Calculated properties

With HLE17, we obtain for Ga2STe2 in Imm2 an electron effective mass of 0.24 electron masses. With DFT (LDA), we obtain for cubic Ba2NbIrO6 (barium niobium iridium oxide) in No. 225 (remark: doubtful) an electron effective mass of 0.38 electron masses. With DFT-PBEsol, we obtain for hexagonal InGaS3 (indium gallium sulfide) in No. 169 an electron effective mass of 0.22 electron masses. With DFT (LDA), we obtain for rhombohedral magnesium cyanamide (MgCN2) in No. 166 (biaxially strained by -1% in the (11-20) plane) (remark: doubtful) an electron effective mass of 0.93 electron masses. Calculations on rhombohedral MgZn4Se4Te in No. 160 with DFT-PBEsol (remark: doubtful: the gap is so narrow that the bands may be inverted) yield an electron effective mass of 0.09 electron masses. With DFT (LDA), we obtain for monoclinic AuSbO2 in No. 12 an electron effective mass of 1.04 electron masses. Calculations on coesite (SiO2) in C2/c (-1.6% biaxial strain in the (010) plane) with DFT (r2SCAN) yield an electron effective mass of 0.48 electron masses. In experiments on SiO2 (amorphous), the electron mass is 0.5 m_e (film, tunnelling effective mass, thermally grown thin oxide, Fowler-Nordheim tunnelling). With SG4, we obtain for tetragonal AgNaAl2Te4 (silver sodium aluminum telluride) in No. 82 an electron effective mass of 0.15 electron masses. With DFT-PBEsol, we obtain for monoclinic CaGe4O9 in No. 5 (biaxially strained by +0.5% in the (010) plane) an electron effective mass of 0.34 electron masses. With HSE06+D3, we obtain for monoclinic C2H6Hg in No. 14 (pressure: 2 GPa) an electron effective mass of 0.87 electron masses. Calculations on tetragonal MgNa2SnSe4 (magnesium sodium tin selenide) in No. 82 with DFT (r2SCAN) yield an electron effective mass of 0.31 electron masses. With PBEsol+D3, we obtain for monoclinic C6N6O3 in No. 4 (biaxially strained by +2.25% in the (001) plane) (remark: doubtful: the cell may not be fully relaxed) an electron effective mass of 2.98 electron masses. Calculations on BaHfSe3 in I4/mcm with DFT (r2SCAN) yield an electron effective mass of 0.32 electron masses. With DFT (LDA), we obtain for monoclinic AlGaTe2 (aluminum gallium telluride) in No. 8 (biaxially strained by +3% in the (001) plane) an electron effective mass of 0.09 electron masses. Calculations on 3R-copper scandium oxide with hybrid DFT (HSE06) yield an electron effective mass of 0.67 electron masses. With AM05, we obtain for rock salt magnesium sulfide an electron effective mass of 0.34 electron masses.